Computed values

We ran HSE06 ΔSCF on r2SCAN+rVV10 geometries on a surface Hf atom (bonded to 6 O, and to N of the adsorbate; 1.8 Å below the adsorbate-free surface's top heavy atom; one of 2 alike) beside the adsorbed product of the step O-Zr(NMe2)3* + H2O → O-Zr(NMe2)2(OH)* + HNMe2 (earlier: Zr(NMe2)4 binds at O-H and loses NMe2 as HNMe2) on hydroxyl-covered monoclinic HfO₂(1̄11) with OH densities of 2.3 nm⁻² (terminal) and 2.3 nm⁻² (bridging) (coverage 0.76 × 10¹⁴ cm⁻²) (remark: its lab check passed, but had no case like this; the product may have lower forms; less sure for a transition metal in a compound) and found that its core-level Hf 4f7/2 binding-energy shift (relative to the substrate's own line) is 0.03 eV.